DFT results

formula & system & method & remark & H-N distance at the transition state (a bond that the reaction forms) [Å] & Hf-Ge distance at the transition state (a bond that the reaction forms) [Å] & Ge-H distance at the transition state (a bond that the reaction breaks) [Å] & Hf-N distance at the transition state (a bond that the reaction breaks) [Å] & lower bound on the transition state's imaginary frequency [cm-1] & zero-point correction to the transition-state energy (relative to the separated reactants) [eV] \\
\hline
hydrogen-passivated Si$_{0.5}$Ge$_{0.5}$(100)-(2×1) surface with a single H on every dimer atom & reaction Ge-H* + Hf(NEtMe)4 → Ge-Hf(NEtMe)3* + HNEtMe (Hf(NEtMe)4 = tetrakis(ethylmethylamido)hafnium), simulation cell cross-section 1.22 nm² & r2SCAN+rVV10 & crowded by its periodic images; one random arrangement of the alloy & 1.43 & 4.33 & 1.77 & 2.14 & 834 & 0.00 \\